DFT results

When Hf on Al's site in wurtzite AlN [P63mc] (net spin 1 μB at charge 0 and 2 μB at charge -1) is calculated with hybrid DFT (HSE06) (remark: the spin is unsure), the configuration coordinate displacement ΔQ for the 0/-1 transition is 2.23 amu^½ Å and the largest atomic displacement between the 0 and -1 charge states is 0.13 Å.
We ran PBE0-D3(BJ)//ωB97X-D3(BJ) on the homogeneous gas reaction in which PtHF5 and AlH3 swap ligands to yield PtH2F4 and AlH2F (remark: not checked against measurements; a species has a lower, rearranged form; strong spin-orbit coupling is left out) and found that its ΔH of reaction at 298 K is -619.9 kJ/mol.
We ran HSE06+rVV10 on r2SCAN+rVV10 geometries on single Hf atom on free-standing monolayer 1H-MoTe2 with one Te of the top layer substituted by O (remark: not checked against measurements; the top is a crossing of two electronic states; the atom pulls one of the sheet's from its place; from below, a trap on the path costs more to leave; assumes that the spin changes freely) and found that its crossing barrier from the upper face to the lower face, with the landed adatom as initial state is 4.45 eV and its energy barrier for penetration through the sheet from below, measured from the landing site is 0.22 eV.
We ran r2SCAN ΔSCF on an O atom (bonded to 1 Al at 2.06 Å and 3 Hf at 2.08 to 2.23 Å; bonded to the added Al; 4.4 Å into the monoclinic HfO2(010) from the electrode's outer plane) at Al on Hf's site (3.3 Å into the monoclinic HfO2(010) from the electrode's outer plane) in a stack of monoclinic HfO2(010) film with Mo(110) top and bottom electrodes and 5.6 × 10¹⁴ cm⁻² of extra oxygen (remark: atoms' shifts narrowly missed their lab check; one small model of the interface; atoms move off their sites; the oxide's binding energies are probably too high) and found that its O 1s CEBE (zero at EF, scale calibrated to one measured line) is 531.18 eV.
When an ordered monolayer of the amine C18H39N (R-NH2 → RNH2*, R = octadecyl) on bare rutile SnO2(110) (3.11 molecules per nm², 2 per cell) is calculated with BEEF-vdW on rev-vdW-DF2 geometries (remark: not checked against measurements; sensitive to the slab's thickness), the ΔE_rxn per molecule (vs uncoated surface + gas, negative if favourable) is -2.39 eV.
We ran DFT (r2SCAN) on an O atom (bonded to 2 In and 2 Zn; 3.38 Å from the defect) at an O vacancy (charge 0; the missing O was bonded to 4 In; nearest metals In at 1.8 Å, In at 1.9 Å, In at 1.9 Å, In at 3.6 Å and In at 3.7 Å) in amorphous In-Ga-Zn oxide (In:Ga:Zn = 5:1:3) (remark: not checked against measurements; a learned potential made the glass; with the core hole its sign may differ) and found that its initial-state O 1s binding energy relative to the average for oxygen in the defect-free film is -0.03 eV and its initial-state oxygen 1s core-electron binding energy minus that of the same atom without the defect is 0.10 eV.
We ran PBEsol on r2SCAN+rVV10 geometries on a shorted metal-ferroelectric-metal structure of Pca2_1 Hf0.5Zr0.5O2(111) with Ru(0001) as top and bottom electrodes (6 cation planes thick, ordered alloy, hcp Ru strained to fit the film, abrupt single-domain model, polarization counted from cubic fluorite, with Sr in place of all the outermost cations and 1 O removed for each outermost cation at its top interface, polarized toward the top interface) (remark: not checked against measurements; rough, as the potential in the film isn't linear) and found that its out-of-plane electric field E_film (negative if opposed to the polarization P) is 6.7 MV/cm.
We ran HSE06 on r2SCAN+rVV10 geometries on Sr-doped polar orthorhombic Hf0.5Zr0.5O2 (Pca2₁) with Sr on 3.12% of cation sites and charge-compensating vacancies on 1.56% of O sites ((001) film, -1% biaxial strain, Zr16Hf15SrO63 SQS cell, homogeneous polarization switching via Pbcm with O crossing the cation planes) (remark: not checked against measurements) and found that its polarization switching barrier is 168.4 meV per formula unit.
We ran PBEsol ΔSCF on r2SCAN geometries on indium incorporated on the tin sublattice complexed with indium incorporated on the tin sublattice in alpha-tin(II) oxide (charge 0, atom: O with 3 Sn at 2.18 to 2.20 Å and 1 In at 2.30 Å, 2.3 Å from the defect) (remark: such values missed their lab check; less sure, as charge may have moved towards the hole) and found that its O 1s BE shift vs. pristine crystal is -0.11 eV.
When a single scandium solute atom on a substitutional site 4.0 Å below the (110) surface of rhodium is calculated with r2SCAN+rVV10 on rescaled rev-vdW-DF2 geometries (remark: the same calculation in rev-vdW-DF2 missed its lab check on pure metals; reference state: run without spin, though it may be magnetic), the solute segregation energy (zero at the corresponding site 5.2 Å deep, negative where this site is more stable) is -0.13 eV.
When C on O's site with added H near the interface of amorphous Al2O3 on amorphous InGaZn4O7 (0.3 Å into the amorphous Al2O3 from interface 1) is calculated with hybrid DFT (HSE06) (remark: one site in one model; the passivant doesn't stay bonded at the defect; a nearby site is lower; a lower state of another sort isn't counted; includes a wider rearrangement of the stack; an unsure charge correction; this method missed its lab check), the ε(+7/+3) − E_VBM, a-InGaZn4O7 is 1.94 eV.
We ran r2SCAN+rVV10 on antipolar orthorhombic (Pbca) HfO2 with Nd on 6.25% of the cation sites and compensating vacancies on 1.56% of the O sites (clamped to the polar phase's (001) plane at -2% biaxial strain, in its own lowest orientation, one quasi-random Hf30Nd2O63 cell) (remark: not checked against measurements) and found that its energy above the polar Pca2_1 film is -42.0 meV per formula unit.
When an O atom (bonded to 1 Si at 1.61 Å and 2 Al at 1.83 to 1.97 Å; bonded to the added Si; 3.8 Å into the amorphous Al2O3 from the electrode's outer plane) at Si on Al's site (3.1 Å into the amorphous Al2O3 from the electrode's outer plane) in a stack of amorphous Al2O3 between W(110) electrodes with 6.2 more O per nm² is calculated with DFT (r2SCAN) (remark: one small model of the interface; the stack has a lower, rebuilt form; includes a wider rearrangement of the stack), the Bader partial charge q of oxygen (ground state) is -1.72 e and the on-site electron population difference, core-hole state minus ground state, in bands within ~1 eV of EF is 0.00.
We ran LAK on r2SCAN geometries on an O atom (bonded to 2 In, 1 Ga and 1 Zn; 2.94 Å from the defect) at interstitial H (charge +1; as a hydroxyl; nearest metals Ga at 2.3 Å, Ga at 2.6 Å, In at 2.6 Å, In at 3.0 Å and Ga at 3.0 Å) in a-InGaZnO (In:Ga:Zn = 2:3:1) (remark: such values missed their lab check; a learned potential made the glass) and found that its C_Q(¹⁷O) is -2.18 MHz.
We ran r2SCAN with a full core hole on an O atom (neighbours Ga at 1.79 Å (which has 4 O), Ga at 1.87 Å (5 O), Ga at 1.99 Å (6 O)) in amorphous Ga2O3 (quenched, defect-free, sample ID 6, 1 eV broadening applied, energy calibrant: measured ZnO peak) (remark: such values missed their lab check; a learned potential made the glass) and found that its onset energy of the oxygen K-edge NEXAFS spectrum at the 0.25 Mb level is 532.83 eV, its normalized first moment of the O K-edge XAS spectrum over 528–548 eV is 539.06 eV, its O K-edge NEXAFS peak position (1st of 2) is 534.6 eV and its O K-edge XAS peak position (peak 2 of 2) is 540.0 eV.
We ran HSE06 on r2SCAN geometries on a Ga atom (bonded to 4 O; to 5 O without the defect; 2.14 Å from the defect) at an O vacancy (charge +2; the missing O was bonded to 2 In, 1 Ga and 1 Zn; nearest metals In at 2.0 Å, Ga at 2.1 Å, In at 2.6 Å, Zn at 2.8 Å and Zn at 3.2 Å) in a-InGaZnO (In:Ga:Zn = 3:1:2) (remark: such values missed their lab check; a learned potential made the glass; includes a lasting rearrangement of the glass) and found that its ⁷¹Ga NMR quadrupolar coupling parameter C_Q is 21.1 MHz.
When Sr on Hf's site next to a vacancy of O in monoclinic HfO2 [P21/c] (on the O site with 3 Hf neighbours at a mean 2.08 Å, net spin 1 μB at charge -1 and 0 μB at charge -2) is calculated with HISS (remark: the host also self-traps holes; such values missed their lab check), the photon energy of vertical emission on hole capture at charge -2, if radiative is 4.55 eV.
When magnesium incorporated on the boron sublattice complexed with magnesium incorporated on the boron sublattice in cubic boron nitride (BN) [F-43m] (charge 0, spin 1, about C2v symmetry, nucleus: N with 2 B at 1.46 to 1.47 Å and 2 Mg at 1.86 Å, with the most spin) is calculated with PBEsol on HSE06 geometries (remark: probably depends on the cell's size; a mean over unlike nuclei or directions; the sign means little, as η is near 1), the quadrupolar coupling constant CQ for nitrogen-14 is -2.29 MHz.
When the WOF3 + SiCl3F abstraction channel of the gas-phase WOF4 + SiCl3 reaction is calculated with PBE0-D3(BJ)//ωB97X-D3(BJ) (remark: the same calculation in ωB97M-V missed its lab check on transition metals' reaction enthalpies; strong spin-orbit coupling is left out), the ΔH of reaction at 298 K is -92.2 kJ/mol.
When the wet-etch step in which HF and H3O⁺ in water jointly break the Ge-O bond of the GeO cluster model Ge(OH)-OGeOH (microsolvated by 3 additional H2O, c(preassociated etchant) = 1 mol/L, associative path) is calculated with LC-ωPBE-D3(BJ)/SMD//B3LYP-D4 (remark: this method missed its lab check), the ΔG for forming the first intermediate, an adduct, from the separate reactants at 25 °C is -23.0 kJ/mol, the Gibbs energy of the second transition state relative to the separated reactants (Ge-F forms, Ge-O breaks and H transfer, 25 °C) is 3.2 kJ/mol, the ΔG of the second intermediate vs. separated reactants (adduct, 25 °C) is -29.7 kJ/mol, the relative free energy ΔG of the adduct INT3 at 25 °C with the separated reactants as reference is -47.0 kJ/mol, the Gibbs energy of the fourth transition state relative to the separated reactants (Ge-O forms and Ge-O breaks, 25 °C) is -27.8 kJ/mol and the relative Gibbs energy of the post-reaction complex (25 °C, separated reactants as zero) is -43.1 kJ/mol.
We ran HSE06 ΔSCF on an O atom (bonded to 2 Si at 1.64 to 1.65 Å with an angle of 157°; 3.5 Å from the defect's centre; 1.8 Å into the amorphous SiO2 from the interface) at a Ge dangling bond (backed by two Ge and one Si) (charge 0; spin moment 1 μB; 0.5 Å into the Si0.25Ge0.75 from the interface) in a stack of SiO2 on strain-relaxed Si0.25Ge0.75(001) (remark: atoms' shifts narrowly missed their lab check; one small model of the interface; the alloy is an ordered stand-in; the mean of any spin-split line) and found that its EB − ⟨EB⟩ for O 1s (average taken inside the amorphous SiO2 without the defect) is -0.50 eV.
We ran PW6B95-D3(BJ)//ωB97X-D3(BJ) on the encounter complex in the gas-phase protolytic reaction of AlCl3 with HBr yielding AlBrCl2 and HCl (multiplicity: singlet) (remark: not checked against measurements) and found that its enthalpy change from the free reactants at 298 K is -34.9 kJ/mol.
We ran r2SCAN+rVV10 on wurtzite Zn0.67Mg0.33O doped with Na on 8.33% of cation sites and charge-compensated by vacancies on 4.17% of the O sites (zero stress, single Zn28Mg16Na4O46 SQS, monodomain state) (remark: this method missed its lab check) and found that its piezoelectric strain constant d33 is 19.2 pm/V, its piezoelectric strain constant d31 is -7.9 pm/V, its piezoelectric strain constant d15 is -13.7 pm/V and its d33,f piezo coefficient of a clamped thin film (c-axis direction) is 10.13 pm/V.
When scandium incorporated on the gallium sublattice in cubic Al3GaP4 [P-43m] (alloy with ordered site occupancies) is calculated with DFT (r2SCAN), the dNN(Sc–P) at q = 0 is 2.53 Å and the off-center distance of the Sc dopant, charge state 0 is 0.01 Å.